{"formula": "CoV2Se4(0 1 0) surface", "sg": "No. 12", "case": "5.0 Å thick layer", "xc": "DFT (r2SCAN)", "net spin moment [μB per atom]": 0.29}
{"formula": "CoPd(0 0 1) surface", "sg": "No. 12", "case": "4.4 Å thick layer", "xc": "DFT (PBEsol)", "net spin moment [μB per atom]": 1.20}
{"formula": "bcc Fe", "sg": "Im-3m", "case": "(111) surface, 6.5 Å film", "xc": "DFT (PBEsol)", "net spin moment [μB per atom]": 2.61}
{"formula": "Fe3Ga", "case": "(111) slab, around 8 angstroms thick, outermost iron swapped out for platinum", "xc": "DFT (PBE)", "net spin moment [μB per atom]": 1.03}
{"formula": "MnP-type iron(III) phosphide(1 0 0) surface", "sg": "No. 62", "case": "5.1 Å thick layer", "xc": "DFT (r2SCAN)", "remark": "not the ground state", "net spin moment [μB per atom]": 0.81}
{"formula": "PdNi2", "sg": "C2/c", "case": "(001) surface, 4.2 Å film", "xc": "vdW-DF", "net spin moment [μB per atom]": 0.59}
{"formula": "LaMnRuSi2", "sg": "No. 119", "xc": "DFT (PBEsol)", "net spin moment [μB per atom]": 0.50}
{"formula": "CoPt2Ni(1 1 0) surface", "sg": "No. 47", "case": "8.6 Å thick layer", "xc": "DFT (PBEsol)", "net spin moment [μB per atom]": 0.83}